zinc-blende SiGe in F-43m, Mn on Si's site, an ordered alloy, charge 0, spin 3/2, about C3v symmetry, nucleus: Si with 4 Ge at 2.40 Å, 7.84 Å from the atom with the most spin, mean of 6 alike
functional: PBEsol on HSE06 geometries
remark: may be spin-contaminated; sensitive to the k-mesh
spin density integrated over the atom's Voronoi cell: -0.009 electrons

low quartz (silica), Hf_Si–S_O center, charge +3, spin 1/2, about C1 symmetry, nucleus: Hf with 6 O at 1.89 to 2.56 Å, part of the defect, 3.84 Å from the atom with the most spin
functional: HSE
spin density integrated over the atom's Voronoi cell: 0.002 electrons
d-projected spin magnetization within the atom's PAW sphere: 0.002 electrons

diamond cubic silicon in No. 227, In_Si–Se_Si center, charge 0, spin 1/2, about C3v symmetry, nucleus: Si with 4 Si at 2.36 Å, 3.71 Å from the atom with the most spin, mean of 6 alike
functional: DD-PBE0 on HSE06 geometries
remark: probably depends on the cell's size
spin density integrated over the atom's Voronoi cell: 0.014 electrons

diamond-cubic germanium in No. 227, Ru_Ge center, at the measured lattice, charge -1, spin 1/2, about C3v symmetry, nucleus: Ge with 4 Ge at 2.44 to 2.45 Å, 8.08 Å from the atom with the most spin, mean of 3 alike
functional: PBEsol on HSE06 geometries
remark: sensitive to the k-mesh
spin density integrated over the atom's Voronoi cell: 0.008 electrons